Relaxed structures from a DFT study of the reaction Ti* + 2 Al(C2H5)3(g) → [2 Al in Ti's place, with 2 C2H5 adsorbed]* + Ti(C2H5)4(g) at a top Ti atom (originally bonded to 5 O) on bare rutile TiO2(110)

They can include metastable forms and reference structures, such as a clean host or a free molecule. Learned potentials proposed many of the starting structures, and made any amorphous part.

A slab (2 Al, 4 C, 22 H, 78 O and 35 Ti atoms), relaxed in r2SCAN+rVV10 with the first 54 atoms held:
141
Lattice="10.9719 0 0 3.3121 10.4601 0 0 0 30" pbc="T T F"
H 0.693 0.504 6
H 3.074 2.247 6
H 5.455 3.991 6
H 7.835 5.734 6
H 10.216 7.477 6
H 12.597 9.221 6
H 6.201 1.511 6.433
O 2.484 1.582 6.391
O 4.865 3.325 6.391
H 8.581 3.255 6.433
H 10.962 4.998 6.433
O 7.245 5.068 6.391
H 2.371 6.741 6.433
O 9.626 6.812 6.391
H 4.751 8.485 6.433
O 12.007 8.555 6.391
H 7.132 10.228 6.433
O 3.415 10.299 6.391
O 6.676 0.872 7.001
O 9.057 2.615 7.001
O 11.438 4.358 7.001
O 2.846 6.102 7.001
O 5.227 7.845 7.001
O 7.608 9.588 7.001
Ti 0 0 8.27
Ti 5.486 0 8.27
O 9.032 0.152 8.27
O 4.321 1.591 8.27
Ti 2.381 1.743 8.27
Ti 7.867 1.743 8.27
O 11.413 1.895 8.27
O 6.701 3.335 8.27
Ti 4.761 3.487 8.27
Ti 10.247 3.487 8.27
O 2.821 3.639 8.27
O 9.082 5.078 8.27
Ti 1.656 5.23 8.27
Ti 7.142 5.23 8.27
O 5.202 5.382 8.27
O 11.463 6.821 8.27
Ti 4.037 6.973 8.27
Ti 9.523 6.973 8.27
O 7.583 7.125 8.27
O 2.871 8.565 8.27
Ti 6.417 8.717 8.27
Ti 11.903 8.717 8.27
O 9.963 8.869 8.27
O 5.252 10.308 8.27
O 6.676 0.872 9.538
O 9.057 2.615 9.538
O 11.438 4.358 9.538
O 2.846 6.102 9.538
O 5.227 7.845 9.538
O 7.608 9.588 9.538
O 2.401 1.744 10.298
O 4.773 3.472 10.304
O 7.162 5.22 10.301
O 9.544 6.958 10.307
O 11.923 8.701 10.298
O 3.34 10.453 10.297
Ti 5.901 4.406 11.444
Ti 13.1 9.635 11.435
O 8.635 0.698 11.531
Ti 1.192 0.96 11.508
Ti 3.501 2.666 11.53
O 7.117 2.764 11.548
Ti 8.315 6.136 11.48
O 7.192 7.672 11.538
Ti 10.683 7.9 11.483
O 9.573 9.414 11.535
O 5.683 9.74 11.544
Ti 6.67 0.929 11.563
O 4.751 1.018 11.556
O 11 2.446 11.553
O 2.423 4.201 11.554
O 9.493 4.509 11.577
O 4.814 5.941 11.556
O 11.883 6.261 11.576
O 3.301 8.007 11.57
Ti 7.57 9.62 11.563
Ti 9.047 2.634 11.724
Ti 11.407 4.407 11.692
Ti 2.824 6.147 11.694
Ti 5.219 7.874 11.726
O 2.376 1.743 12.808
O 4.77 3.507 12.841
O 7.155 5.214 12.839
O 9.532 6.962 12.844
O 11.934 8.716 12.824
O 3.329 10.454 12.835
O 6.726 0.883 13.496
O 11.437 4.343 13.537
O 2.883 6.102 13.539
O 7.602 9.543 13.494
O 9.038 2.577 13.561
O 5.261 7.871 13.563
Ti 0.046 0.005 14.632
Ti 5.422 0.099 14.591
Al 2.381 1.738 14.613
Ti 4.723 3.51 14.649
Ti 7.184 5.196 14.637
Ti 11.908 8.706 14.619
Ti 9.522 6.992 14.665
O 4.261 1.594 14.794
O 10.011 8.838 14.845
O 11.493 1.859 14.932
O 2.829 3.54 14.928
O 11.468 6.857 14.94
O 7.617 7.082 14.948
O 5.282 10.385 14.948
O 9.086 0.107 14.978
O 6.669 3.335 14.964
Ti 10.308 3.436 15.025
O 9.063 5.092 14.954
Ti 1.69 5.187 15.017
O 5.248 5.337 14.967
Ti 4.045 6.976 15.033
O 2.884 8.603 14.965
Ti 7.883 1.725 15.066
Ti 6.413 8.764 15.063
O 6.587 0.76 16.07
O 9.06 2.579 16.105
O 11.447 4.354 16.089
O 2.875 6.078 16.084
O 5.269 7.867 16.108
O 7.738 9.666 16.081
H 10.061 7.149 16.924
H 5.161 3.01 17.171
H 3.458 2.515 17.302
Al 8.89 10.35 17.377
H 8.406 7.265 17.58
C 9.464 7.408 17.812
C 4.389 2.633 17.862
C 9.779 8.834 18.282
H 10.867 8.975 18.318
C 4.833 1.317 18.509
H 9.747 6.641 18.539
H 4.214 3.435 18.585
H 4.013 0.925 19.124
H 5.636 1.532 19.229
H 9.466 8.92 19.332

A slab (2 Al, 4 C, 22 H, 78 O and 35 Ti atoms), relaxed in r2SCAN+rVV10 with the first 54 atoms held:
141
Lattice="10.9719 0 0 3.3121 10.4601 0 0 0 30" pbc="T T F"
H 0.693 0.504 6
H 3.074 2.247 6
H 5.455 3.991 6
H 7.835 5.734 6
H 10.216 7.477 6
H 12.597 9.221 6
H 6.201 1.511 6.433
O 2.484 1.582 6.391
O 4.865 3.325 6.391
H 8.581 3.255 6.433
H 10.962 4.998 6.433
O 7.245 5.068 6.391
H 2.371 6.741 6.433
O 9.626 6.812 6.391
H 4.751 8.485 6.433
O 12.007 8.555 6.391
H 7.132 10.228 6.433
O 3.415 10.299 6.391
O 6.676 0.872 7.001
O 9.057 2.615 7.001
O 11.438 4.358 7.001
O 2.846 6.102 7.001
O 5.227 7.845 7.001
O 7.608 9.588 7.001
Ti 0 0 8.27
Ti 5.486 0 8.27
O 9.032 0.152 8.27
O 4.321 1.591 8.27
Ti 2.381 1.743 8.27
Ti 7.867 1.743 8.27
O 11.413 1.895 8.27
O 6.701 3.335 8.27
Ti 4.761 3.487 8.27
Ti 10.247 3.487 8.27
O 2.821 3.639 8.27
O 9.082 5.078 8.27
Ti 1.656 5.23 8.27
Ti 7.142 5.23 8.27
O 5.202 5.382 8.27
O 11.463 6.821 8.27
Ti 4.037 6.973 8.27
Ti 9.523 6.973 8.27
O 7.583 7.125 8.27
O 2.871 8.565 8.27
Ti 6.417 8.717 8.27
Ti 11.903 8.717 8.27
O 9.963 8.869 8.27
O 5.252 10.308 8.27
O 6.676 0.872 9.538
O 9.057 2.615 9.538
O 11.438 4.358 9.538
O 2.846 6.102 9.538
O 5.227 7.845 9.538
O 7.608 9.588 9.538
O 2.421 1.741 10.288
O 4.77 3.46 10.298
O 7.163 5.212 10.292
O 9.553 6.949 10.301
O 11.938 8.695 10.309
O 3.336 10.441 10.296
Ti 1.271 0.942 11.448
Ti 8.316 6.054 11.426
O 8.64 0.688 11.532
Ti 6.718 0.861 11.54
O 11.002 2.438 11.534
O 7.133 2.75 11.543
Ti 5.885 4.291 11.523
O 4.822 5.947 11.548
O 7.197 7.669 11.533
Ti 10.724 7.842 11.472
O 9.58 9.408 11.508
Ti 7.593 9.582 11.539
Ti 13.164 9.578 11.453
O 5.69 9.733 11.54
O 4.754 1.002 11.589
Ti 3.611 2.65 11.648
O 2.416 4.198 11.557
O 9.498 4.504 11.586
O 11.886 6.257 11.591
O 3.301 8.003 11.59
Ti 9.073 2.596 11.696
Ti 11.447 4.358 11.682
Ti 2.866 6.084 11.688
Ti 5.258 7.823 11.704
O 2.359 1.734 12.812
O 4.78 3.5 12.814
O 7.174 5.214 12.838
O 9.532 6.993 12.849
O 3.334 10.447 12.845
O 11.9 8.722 12.865
O 6.73 0.852 13.485
O 11.447 4.296 13.539
O 2.913 6.083 13.539
O 7.629 9.529 13.493
O 9.053 2.542 13.561
O 5.296 7.856 13.566
Ti 5.305 0.256 14.514
Al 2.346 1.746 14.604
Ti 7.183 5.155 14.62
Ti 9.56 6.872 14.627
Ti 11.996 8.641 14.647
Ti 3.383 10.454 14.623
O 4.2 1.634 14.818
O 6.688 3.321 14.947
O 2.783 3.523 14.949
O 9.095 5.061 14.943
O 5.297 5.377 14.947
O 11.501 6.785 14.869
O 5.301 10.366 14.945
O 9.096 0.069 14.988
Ti 7.92 1.711 15.013
O 11.488 1.834 14.952
Ti 10.327 3.41 15.022
Ti 1.702 5.149 14.999
Ti 4.064 6.949 15.015
O 7.667 7.054 14.987
O 2.899 8.572 14.972
Ti 6.431 8.71 15.032
Ti 4.709 3.581 15.137
O 10.093 8.706 15.238
O 6.596 0.711 16.019
O 7.807 9.612 16.044
O 9.061 2.556 16.096
O 11.443 4.343 16.091
O 2.908 6.041 16.075
O 5.283 7.851 16.099
Al 9.467 9.576 16.72
C 4.855 3.53 17.205
H 4.928 2.459 17.433
H 11.871 7.82 17.399
H 3.877 3.892 17.544
H 6.968 3.95 17.495
H 5.917 5.384 17.585
H 12.246 9.521 17.74
C 5.994 4.32 17.829
C 11.724 8.635 18.119
C 10.229 8.916 18.372
H 9.732 8.007 18.727
H 5.989 4.246 18.922
H 12.251 8.327 19.025
H 10.12 9.649 19.177

A slab (2 Al, 4 C, 22 H, 78 O and 35 Ti atoms), relaxed in r2SCAN+rVV10 with the first 54 atoms held:
141
Lattice="10.9719 0 0 3.3121 10.4601 0 0 0 30" pbc="T T F"
H 0.693 0.504 6
H 3.074 2.247 6
H 5.455 3.991 6
H 7.835 5.734 6
H 10.216 7.477 6
H 12.597 9.221 6
H 6.201 1.511 6.433
O 2.484 1.582 6.391
O 4.865 3.325 6.391
H 8.581 3.255 6.433
H 10.962 4.998 6.433
O 7.245 5.068 6.391
H 2.371 6.741 6.433
O 9.626 6.812 6.391
H 4.751 8.485 6.433
O 12.007 8.555 6.391
H 7.132 10.228 6.433
O 3.415 10.299 6.391
O 6.676 0.872 7.001
O 9.057 2.615 7.001
O 11.438 4.358 7.001
O 2.846 6.102 7.001
O 5.227 7.845 7.001
O 7.608 9.588 7.001
Ti 0 0 8.27
Ti 5.486 0 8.27
O 9.032 0.152 8.27
O 4.321 1.591 8.27
Ti 2.381 1.743 8.27
Ti 7.867 1.743 8.27
O 11.413 1.895 8.27
O 6.701 3.335 8.27
Ti 4.761 3.487 8.27
Ti 10.247 3.487 8.27
O 2.821 3.639 8.27
O 9.082 5.078 8.27
Ti 1.656 5.23 8.27
Ti 7.142 5.23 8.27
O 5.202 5.382 8.27
O 11.463 6.821 8.27
Ti 4.037 6.973 8.27
Ti 9.523 6.973 8.27
O 7.583 7.125 8.27
O 2.871 8.565 8.27
Ti 6.417 8.717 8.27
Ti 11.903 8.717 8.27
O 9.963 8.869 8.27
O 5.252 10.308 8.27
O 6.676 0.872 9.538
O 9.057 2.615 9.538
O 11.438 4.358 9.538
O 2.846 6.102 9.538
O 5.227 7.845 9.538
O 7.608 9.588 9.538
O 2.412 1.728 10.296
O 4.777 3.468 10.304
O 7.161 5.217 10.299
O 9.543 6.966 10.304
O 11.922 8.707 10.3
O 3.336 10.452 10.299
Ti 6.003 4.267 11.446
Ti 13.161 9.549 11.448
Ti 1.294 0.814 11.506
Ti 3.616 2.503 11.527
O 11.019 2.452 11.527
O 2.424 4.195 11.539
O 9.504 4.515 11.548
O 4.804 5.925 11.531
Ti 8.384 6.046 11.468
Ti 10.789 7.775 11.487
O 8.648 0.706 11.557
O 4.756 1.016 11.565
O 7.136 2.77 11.57
Ti 11.475 4.284 11.561
Ti 2.92 6.05 11.564
O 11.885 6.259 11.553
O 7.183 7.664 11.56
O 3.291 7.996 11.551
O 9.572 9.413 11.56
O 5.671 9.722 11.567
Ti 6.732 0.808 11.695
Ti 9.101 2.57 11.723
Ti 5.265 7.8 11.723
Ti 7.666 9.518 11.691
O 0.014 0.008 12.831
O 2.397 1.718 12.808
O 4.799 3.468 12.837
O 7.149 5.227 12.843
O 9.52 6.969 12.832
O 11.917 8.734 12.835
O 6.712 0.862 13.542
O 11.42 4.322 13.491
O 2.911 6.094 13.494
O 7.622 9.559 13.539
O 9.118 2.607 13.562
O 5.22 7.792 13.56
Ti 0.04 0.015 14.629
Al 2.4 1.714 14.616
Ti 4.799 3.413 14.64
Ti 1.755 5.098 14.589
Ti 7.15 5.25 14.64
Ti 9.561 6.947 14.639
Ti 11.915 8.689 14.647
O 2.835 3.549 14.798
O 11.467 6.833 14.795
O 4.254 1.6 14.938
O 2.884 8.596 14.926
O 5.265 10.363 14.921
Ti 5.472 0.013 15.021
O 9.101 0.119 14.97
Ti 7.894 1.715 15.033
O 11.521 1.871 14.956
O 6.697 3.356 14.958
O 9.075 5.102 14.968
O 5.215 5.311 14.989
O 7.611 7.073 14.96
Ti 6.408 8.756 15.025
O 10.011 8.812 14.969
Ti 10.309 3.435 15.06
Ti 4.048 6.958 15.062
O 6.686 0.87 16.085
O 9.11 2.613 16.106
O 11.568 4.432 16.072
O 2.713 6.04 16.07
O 5.208 7.831 16.104
O 7.621 9.57 16.091
H 12.391 8.438 16.878
H 4.234 3.898 17.326
H 10.317 6.748 17.292
H 3.057 2.577 17.401
Al 12.473 5.429 17.356
H 10.963 9.07 17.732
C 11.746 8.309 17.765
C 11.228 6.875 17.902
C 3.545 3.358 17.992
C 2.52 4.317 18.613
H 12.419 8.567 18.587
H 4.164 2.847 18.735
H 10.875 6.727 18.929
H 1.835 3.747 19.252
H 3.04 5.001 19.297

A slab (2 Al, 4 C, 22 H, 78 O and 35 Ti atoms), relaxed in r2SCAN+rVV10 with the first 54 atoms held:
141
Lattice="10.9719 0 0 3.3121 10.4601 0 0 0 30" pbc="T T F"
H 0.693 0.504 6
H 3.074 2.247 6
H 5.455 3.991 6
H 7.835 5.734 6
H 10.216 7.477 6
H 12.597 9.221 6
H 6.201 1.511 6.433
O 2.484 1.582 6.391
O 4.865 3.325 6.391
H 8.581 3.255 6.433
H 10.962 4.998 6.433
O 7.245 5.068 6.391
H 2.371 6.741 6.433
O 9.626 6.812 6.391
H 4.751 8.485 6.433
O 12.007 8.555 6.391
H 7.132 10.228 6.433
O 3.415 10.299 6.391
O 6.676 0.872 7.001
O 9.057 2.615 7.001
O 11.438 4.358 7.001
O 2.846 6.102 7.001
O 5.227 7.845 7.001
O 7.608 9.588 7.001
Ti 0 0 8.27
Ti 5.486 0 8.27
O 9.032 0.152 8.27
O 4.321 1.591 8.27
Ti 2.381 1.743 8.27
Ti 7.867 1.743 8.27
O 11.413 1.895 8.27
O 6.701 3.335 8.27
Ti 4.761 3.487 8.27
Ti 10.247 3.487 8.27
O 2.821 3.639 8.27
O 9.082 5.078 8.27
Ti 1.656 5.23 8.27
Ti 7.142 5.23 8.27
O 5.202 5.382 8.27
O 11.463 6.821 8.27
Ti 4.037 6.973 8.27
Ti 9.523 6.973 8.27
O 7.583 7.125 8.27
O 2.871 8.565 8.27
Ti 6.417 8.717 8.27
Ti 11.903 8.717 8.27
O 9.963 8.869 8.27
O 5.252 10.308 8.27
O 6.676 0.872 9.538
O 9.057 2.615 9.538
O 11.438 4.358 9.538
O 2.846 6.102 9.538
O 5.227 7.845 9.538
O 7.608 9.588 9.538
O 2.39 1.712 10.288
O 4.792 3.469 10.295
O 7.173 5.2 10.31
O 9.556 6.945 10.305
O 11.931 8.698 10.294
O 3.355 10.454 10.298
Ti 3.508 2.558 11.446
Ti 10.784 7.853 11.43
O 8.62 0.688 11.539
O 4.751 1.006 11.541
O 2.442 4.201 11.529
Ti 5.965 4.295 11.451
O 4.819 5.922 11.527
Ti 8.366 6.083 11.478
O 7.196 7.662 11.499
Ti 5.24 7.793 11.541
O 3.31 7.983 11.545
O 9.576 9.407 11.528
Ti 7.631 9.583 11.537
Ti 13.2 9.635 11.523
Ti 1.173 0.843 11.649
O 11.015 2.455 11.555
O 7.12 2.761 11.592
O 9.503 4.509 11.598
O 11.896 6.258 11.59
O 5.695 9.723 11.596
Ti 6.694 0.837 11.697
Ti 9.083 2.58 11.688
Ti 11.457 4.341 11.683
Ti 2.866 6.083 11.693
O 2.415 1.775 12.807
O 4.783 3.474 12.847
O 11.925 8.695 12.841
O 14.281 10.454 12.817
O 7.146 5.255 12.866
O 9.507 6.983 12.861
O 9.063 2.527 13.537
O 11.517 4.337 13.534
O 5.248 7.779 13.483
O 7.678 9.537 13.484
O 6.668 0.805 13.564
O 2.932 6.087 13.562
Ti 6.237 8.976 14.507
Al 2.404 1.785 14.6
Ti 4.762 3.422 14.623
Ti 7.202 5.117 14.646
Ti 9.626 6.91 14.643
Ti 11.981 8.656 14.622
O 9.124 5.015 14.831
O 5.26 10.444 14.772
O 4.267 1.565 14.932
O 11.539 1.902 14.902
O 11.487 6.803 14.95
O 9.017 0.047 15.007
Ti 7.897 1.703 15.018
O 6.707 3.315 14.974
Ti 10.317 3.425 14.992
O 2.874 3.549 14.957
Ti 1.722 5.13 15.022
O 5.282 5.297 14.999
Ti 4.063 6.916 15.012
O 2.896 8.573 14.964
O 10.018 8.765 14.99
Ti 8.815 10.45 15.018
Ti 10.923 0.099 15.125
O 7.742 6.905 15.346
O 5.419 7.884 16.009
O 7.529 9.414 16.015
O 6.655 0.828 16.096
O 9.116 2.537 16.072
O 11.467 4.34 16.087
O 2.917 6.077 16.094
Al 7.056 7.844 16.749
C 0.27 0.101 17.178
H 2.404 0.503 17.308
H 1.376 1.95 17.441
H 10.291 0.515 17.541
H 3.633 9.504 17.462
C 1.457 0.891 17.702
C 7.405 7.38 18.593
H 1.53 0.839 18.793
H 6.999 6.385 18.81
H 8.486 7.291 18.756
H 7.23 9.407 19.403
H 5.728 8.497 19.454
C 6.811 8.412 19.569
H 7.006 8.147 20.611

A slab (2 Al, 4 C, 22 H, 78 O and 35 Ti atoms), relaxed in r2SCAN+rVV10 with the first 54 atoms held:
141
Lattice="10.9719 0 0 3.3121 10.4601 0 0 0 30" pbc="T T F"
H 0.693 0.504 6
H 3.074 2.247 6
H 5.455 3.991 6
H 7.835 5.734 6
H 10.216 7.477 6
H 12.597 9.221 6
H 6.201 1.511 6.433
O 2.484 1.582 6.391
O 4.865 3.325 6.391
H 8.581 3.255 6.433
H 10.962 4.998 6.433
O 7.245 5.068 6.391
H 2.371 6.741 6.433
O 9.626 6.812 6.391
H 4.751 8.485 6.433
O 12.007 8.555 6.391
H 7.132 10.228 6.433
O 3.415 10.299 6.391
O 6.676 0.872 7.001
O 9.057 2.615 7.001
O 11.438 4.358 7.001
O 2.846 6.102 7.001
O 5.227 7.845 7.001
O 7.608 9.588 7.001
Ti 0 0 8.27
Ti 5.486 0 8.27
O 9.032 0.152 8.27
O 4.321 1.591 8.27
Ti 2.381 1.743 8.27
Ti 7.867 1.743 8.27
O 11.413 1.895 8.27
O 6.701 3.335 8.27
Ti 4.761 3.487 8.27
Ti 10.247 3.487 8.27
O 2.821 3.639 8.27
O 9.082 5.078 8.27
Ti 1.656 5.23 8.27
Ti 7.142 5.23 8.27
O 5.202 5.382 8.27
O 11.463 6.821 8.27
Ti 4.037 6.973 8.27
Ti 9.523 6.973 8.27
O 7.583 7.125 8.27
O 2.871 8.565 8.27
Ti 6.417 8.717 8.27
Ti 11.903 8.717 8.27
O 9.963 8.869 8.27
O 5.252 10.308 8.27
O 6.676 0.872 9.538
O 9.057 2.615 9.538
O 11.438 4.358 9.538
O 2.846 6.102 9.538
O 5.227 7.845 9.538
O 7.608 9.588 9.538
O 2.417 1.741 10.27
O 4.793 3.459 10.29
O 7.157 5.212 10.292
O 9.544 6.961 10.297
O 11.933 8.707 10.308
O 3.344 10.425 10.291
Ti 1.267 0.922 11.42
Ti 8.333 6.02 11.419
O 8.648 0.689 11.534
O 11.025 2.444 11.516
O 2.416 4.192 11.526
O 4.805 5.939 11.532
Ti 10.771 7.787 11.459
Ti 7.67 9.525 11.525
Ti 13.144 9.604 11.47
O 4.752 1.003 11.598
Ti 9.069 2.567 11.607
Ti 3.615 2.678 11.593
O 7.141 2.751 11.593
Ti 5.898 4.276 11.556
O 9.496 4.499 11.553
Ti 2.908 6.091 11.618
O 11.894 6.263 11.552
O 7.208 7.68 11.565
O 3.299 7.993 11.607
O 9.56 9.395 11.566
O 5.678 9.734 11.587
Ti 6.668 0.854 11.74
Ti 11.455 4.336 11.672
Ti 5.259 7.845 11.742
O 10.979 0.034 12.834
O 2.416 1.697 12.796
O 4.757 3.502 12.806
O 7.151 5.236 12.828
O 9.557 6.944 12.836
O 11.926 8.703 12.845
O 9.123 2.563 13.52
O 11.447 4.361 13.506
O 2.877 6.017 13.538
O 6.765 0.778 13.565
O 5.289 7.739 13.573
O 7.527 9.698 13.55
Al 3.189 0.657 13.949
Ti 0.087 0.041 14.625
Ti 7.104 5.153 14.615
Ti 9.57 6.916 14.612
Ti 11.996 8.694 14.631
O 5.283 10.195 14.835
O 4.428 1.513 14.85
O 6.758 3.327 14.878
Ti 10.161 3.467 14.896
Ti 1.735 5.26 14.919
O 2.906 8.571 14.915
O 9.108 0.064 14.981
Ti 7.912 1.705 15.008
O 9.083 5.08 14.967
O 5.27 5.301 15.029
O 11.469 6.805 14.976
Ti 4.066 6.942 15.022
O 7.665 7.042 14.966
O 10.042 8.769 14.97
O 11.402 1.828 15.059
Ti 6.47 8.563 15.129
Ti 8.942 10.373 15.119
Ti 4.756 3.376 15.213
O 2.862 3.585 15.216
O 9.063 2.62 16.068
O 11.538 4.173 16.072
O 2.827 6.132 16.069
O 7.66 9.53 16.124
O 6.754 0.849 16.15
Al 1.596 2.689 16.155
O 5.236 7.78 16.163
H 4.022 10.278 17.162
C 4.997 3.278 17.277
H 6.08 3.192 17.413
H 4.572 2.3 17.529
H 2.827 0.989 17.611
C 1.904 1.568 17.716
C 0.726 0.603 17.932
H 10.727 1.106 17.921
H 4.833 5.363 17.883
H 3.326 4.479 18.006
C 4.407 4.389 18.129
H 2.042 2.192 18.606
H 0.806 0.062 18.879
H 4.6 4.202 19.191

A molecule (8 C, 20 H and 1 Ti atoms), relaxed in r2SCAN+rVV10:
29
pbc="F F F"
Ti -0.24 0.208 -0.145
C 0.472 2.16 -0.109
C 1.913 2.24 -0.609
H 0.396 2.478 0.941
H -0.196 2.808 -0.69
H 1.987 1.972 -1.666
H 2.572 1.562 -0.058
H 2.34 3.243 -0.503
C 0.303 -0.679 -1.944
C 1.646 -1.404 -1.945
H 0.297 0.147 -2.671
H -0.521 -1.35 -2.224
H 1.651 -2.244 -1.246
H 2.463 -0.739 -1.654
H 1.903 -1.808 -2.93
C 0.593 -0.87 1.428
C -0.09 -2.234 1.526
H 0.508 -0.307 2.365
H 1.664 -0.976 1.205
H -0.072 -2.769 0.571
H -1.138 -2.138 1.82
H 0.387 -2.893 2.259
C -2.307 0.216 0.086
C -2.705 0.728 1.47
H -2.721 0.852 -0.709
H -2.677 -0.802 -0.09
H -2.32 1.735 1.655
H -3.791 0.778 1.603
H -2.318 0.085 2.264
